- orthorhombic BaCeO(O₂)₂ [#47]: DFT-r2SCAN bulk elastic modulus 118 GPa
- monoclinic GdAl₂₃Si₆O₄₈ [#6]: PBE0 crystal density 3.81 g cm⁻³, energy relative to the most stable decomposition products 80 meV atom⁻¹